First-principles data

With r2SCAN molecular dynamics, we obtain for the recoil ejection of As from the surface of bare In0.5Ga0.5As(110) (kick 25° from the outward normal at a random open azimuth to the As atom, which has 2 As-In and 1 As-Ga bonds to the surface and is outermost, 1.46 nm² cell at 0 K, one trajectory after a recoil of 7.719 eV) a rise of the As (at 156.65 fs) of 3.55 Å, a rise of the As (at 197.37 fs) of 4.02 Å and a rise of the As (at 252.64 fs) of 4.54 Å.